Calculations on Bi₂FeScO₆ [No. 123] with SCAN yield a net spin moment of 0.19 Bohr magnetons per atom. Calculations on MnRh₂WO₈ [No. 65] with GGA-PBEsol yield a net spin moment of 0.22 Bohr magnetons per atom. Calculations on C₁₂H₂₄MnN₆O₂S₄ [No. 14] with LDA+U yield a net spin moment of 0.10 Bohr magnetons per atom. Calculations on URh2Si2 [Fmmm] with PBEsol+SOC yield a net spin moment of 0.00 Bohr magnetons per atom.